Simulation summary

LAK on r2SCAN geometries predicts that an O atom (bonded to 2 Ga and 2 Zn; 3.94 Å from the defect) at interstitial H (charge +1; as a hydroxyl; nearest metals Ga at 2.3 Å, Zn at 2.5 Å, Zn at 2.5 Å, Ga at 2.9 Å and Ga at 3.1 Å) in a-GaZnO (Ga:Zn = 2:1) (remark: such values missed their lab check; a learned potential made the glass) has a ¹⁷O NMR quadrupolar coupling parameter C_Q of -3.31 MHz.
HSE06 on r2SCAN geometries predicts that an O atom (bonded to 1 In, 1 Ga and 2 Zn; 3.03 Å from the defect) at interstitial H (charge -1; as a hydroxyl; nearest metals Zn at 2.3 Å, Zn at 2.4 Å, In at 2.5 Å, Zn at 2.7 Å and Ga at 2.8 Å) in amorphous In-Ga-Zn oxide (In:Ga:Zn = 5:1:3) (remark: such values missed their lab check; a learned potential made the glass; the structure isn't a minimum in HSE06; it may ionize in a larger cell; metals trap two of the electrons, and in HSE06 such forms are almost never as stable as charge +1; includes a lasting rearrangement of the glass) has a ¹⁷O NMR quadrupolar coupling parameter C_Q of -2.49 MHz.
DFT (r2SCAN) predicts that an O atom (bonded to 5 Zn; 2.77 Å from the defect) at an O vacancy holding one H (charge +1; as H on metal; the missing O was bonded to 4 Zn; nearest metals Zn at 1.8 Å, Zn at 1.8 Å, Zn at 2.0 Å, Zn at 2.4 Å and Zn at 3.1 Å) in a-InZnO (In:Zn = 1:2) (remark: such values missed their lab check; a learned potential made the glass) has a ¹⁷O NMR quadrupolar coupling parameter C_Q of -1.54 MHz and an electric-field-gradient (EFG) asymmetry η of 0.51.
LAK on r2SCAN geometries predicts that an O atom (bonded to 2 In and 2 Zn at 1.97 to 2.27 Å) in amorphous In-Zn oxide (In:Zn = 1:1) (defect-free, quenched sample 6) (remark: such values missed their lab check; a learned potential made the glass) has a ¹⁷O NMR quadrupolar coupling parameter C_Q of 3.56 MHz.
HSE06 on r2SCAN geometries predicts that an O atom (bonded to 1 In, 1 Ga and 1 Zn; 2.74 Å from the defect) at an O vacancy holding one H (charge -1; as H on metal; the missing O was bonded to 4 Zn; nearest metals Zn at 1.8 Å, Zn at 1.9 Å, Zn at 2.1 Å, Zn at 2.1 Å and Ga at 3.5 Å) in amorphous phase of In-Ga-Zn-O with 5:1:6 cation stoichiometry (remark: such values missed their lab check; a learned potential made the glass; it may ionize in a larger cell; metals trap two of the electrons, and in HSE06 such forms are almost never as stable as charge +1) has a ¹⁷O NMR quadrupolar coupling parameter C_Q of 4.22 MHz.
LAK on r2SCAN geometries gives an O atom (bonded to 3 Ga and 1 Zn at 1.85 to 2.24 Å) in amorphous In-Ga-Zn oxide (In:Ga:Zn = 1:4:1) (defect-free, quenched sample 6) (remark: such values missed their lab check; a learned potential made the glass) a ¹⁷O NMR quadrupolar coupling parameter C_Q of -4.22 MHz.
DFT (r2SCAN) gives an O atom (bonded to 3 In; 3.25 Å from the defect) at interstitial H (charge -1; as a hydroxyl; nearest metals Ga at 2.5 Å, In at 2.7 Å, Ga at 2.7 Å, In at 2.9 Å and Ga at 3.1 Å) in amorphous In-Ga-Zn oxide (In:Ga:Zn = 3:1:1) (remark: such values missed their lab check; a learned potential made the glass; it may ionize in a larger cell; metals trap two of the electrons, and in HSE06 such forms are almost never as stable as charge +1; includes a lasting rearrangement of the glass) a ¹⁷O NMR quadrupolar coupling parameter C_Q of 4.05 MHz and an electric-field-gradient (EFG) asymmetry η of 0.15.
LAK on r2SCAN geometries gives an O atom (bonded to 3 Ga at 1.84 to 2.13 Å) (the lower in coupling of 2 such) in amorphous Ga₂O₃ (quenched, defect-free, sample ID 7) (remark: such values missed their lab check; a learned potential made the glass; the sign means little, as η is near 1) a ¹⁷O NMR quadrupolar coupling parameter C_Q of -4.85 MHz.